Computed values

* Nb2Ni in #129: SevenNet-l3i5 (machine-learned potential) lowest optical phonon at the zone centre (negative if imaginary) 77.77 cm⁻¹
* W2Nb3Ni in #47: GGA-PBEsol lowest optical phonon at the zone centre (negative if imaginary) -45.96 cm⁻¹
* RbCuGe2 in P42/mmc: MACE-MPA-0 (machine-learned potential) lowest optical phonon at the zone centre (negative if imaginary) -102.7 cm⁻¹
* Cu2ZnGa2S5 in #8: MACE-MPA-0+D3(BJ) (machine-learned potential) lowest optical phonon at the zone centre (negative if imaginary) 58.65 cm⁻¹
* BaCaZn2 in #160: PET-MAD-S 1.6 (machine-learned potential) lowest optical phonon at the zone centre (negative if imaginary) 62.13 cm⁻¹
* ScGa3C3 in #194: PET-OMat-S (machine-learned potential) lowest optical phonon at the zone centre (negative if imaginary) 71.04 cm⁻¹
* KNaTa2O6 in #38, +1.5% biaxial strain in the (001) plane: GGA-PBEsol lowest optical phonon at the zone centre (negative if imaginary) -124.1 cm⁻¹, mean electronic relative permittivity 5.463, long-wavelength refractive index (mean over directions) 2.337
* Hf2Zr2C3O in R-3m: MACE-MPA-0 (machine-learned potential) lowest optical phonon at the zone centre (negative if imaginary) 94.30 cm⁻¹
* Co4Ag3 in #139: SevenNet-l3i5 (machine-learned potential) lowest optical phonon at the zone centre (negative if imaginary) 51.04 cm⁻¹
* Nb2P3 in Cmcm: PET-MAD-S 1.6 (machine-learned potential) lowest optical phonon at the zone centre (negative if imaginary) 76.90 cm⁻¹
* In3PAs2 in #164: GGA-PBEsol lowest optical phonon at the zone centre (negative if imaginary) 63.61 cm⁻¹
* Zn3Y2O6 in #160: MACE-MPA-0 (machine-learned potential) lowest optical phonon at the zone centre (negative if imaginary) 55.71 cm⁻¹
* SrMg2PbGe in #107: PET-MAD-S 1.6 (machine-learned potential) lowest optical phonon at the zone centre (negative if imaginary) 30.20 cm⁻¹
* ZrSiS in #129, -3% biaxial strain in the (110) plane, other dimensions held: PET-OMat-S+D3(BJ) (machine-learned potential) lowest optical phonon at the zone centre (negative if imaginary) 140.5 cm⁻¹
* HgBi2O4 in #12: GGA-PBEsol lowest optical phonon at the zone centre (negative if imaginary) 44.27 cm⁻¹, mean electronic relative permittivity 5.417, long-wavelength refractive index (mean over directions) 2.328
* Ga3Ge2 in R-3m: MACE-MPA-0 (machine-learned potential) (remark: doubtful: it relaxed to a cell whose proportions differ from the given one's by over 8%) lowest optical phonon at the zone centre (negative if imaginary) 66.34 cm⁻¹
* LiAu2 in Fd-3m, on the lattice of LiPt2: GGA-PBEsol lowest optical phonon at the zone centre (negative if imaginary) -41.80 cm⁻¹
* ScNi2Zn in #123: GGA-PBEsol lowest optical phonon at the zone centre (negative if imaginary) 161.8 cm⁻¹
* Cu3Ag in #25: EAM (force field) lowest optical phonon at the zone centre (negative if imaginary) 69.19 cm⁻¹
* CdSr4O5 in #12: PET-MAD-S 1.6 (machine-learned potential) lowest optical phonon at the zone centre (negative if imaginary) 72.56 cm⁻¹
* Sr2AgBi in #225: PET-OMAD-S (machine-learned potential) lowest optical phonon at the zone centre (negative if imaginary) 53.76 cm⁻¹
* rhombohedral Zn2GeO4, -3% uniaxial strain along [0001], other dimensions held: HSE lowest optical phonon at the zone centre (negative if imaginary) 66.57 cm⁻¹
* Ba2AlBiO6 in #225: SevenNet-0 (machine-learned potential) lowest optical phonon at the zone centre (negative if imaginary) 117.4 cm⁻¹
* PbLiSeF in #129: WC lowest optical phonon at the zone centre (negative if imaginary) 39.32 cm⁻¹
* Pb4Zn2Se3Te3 in #12: SevenNet-0 (machine-learned potential) lowest optical phonon at the zone centre (negative if imaginary) -62.23 cm⁻¹
* NbMo4Co in #216: PET-OMat-S (machine-learned potential) (remark: not the ground state) lowest optical phonon at the zone centre (negative if imaginary) 36.39 cm⁻¹
* BaCaSn2O6 in #123: MACE-MPA-0 (machine-learned potential) lowest optical phonon at the zone centre (negative if imaginary) -126.6 cm⁻¹
* V2AlN in #194: PET-OMat-S (machine-learned potential) lowest optical phonon at the zone centre (negative if imaginary) 95.10 cm⁻¹
* CuAsN2 in #122: GGA-PBEsol lowest optical phonon at the zone centre (negative if imaginary) 94.50 cm⁻¹
* V4AuAlB2 in #187: GGA-PBEsol lowest optical phonon at the zone centre (negative if imaginary) 87.72 cm⁻¹
* NaBaSnNbO6 in #216: GGA-PBEsol lowest optical phonon at the zone centre (negative if imaginary) -52.89 cm⁻¹, mean electronic relative permittivity 4.753, long-wavelength refractive index (mean over directions) 2.180, birefringence (extraordinary less ordinary index) 0.000
* MgAl2ZrO6 in #164: SevenNet-0 (machine-learned potential) lowest optical phonon at the zone centre (negative if imaginary) 123.4 cm⁻¹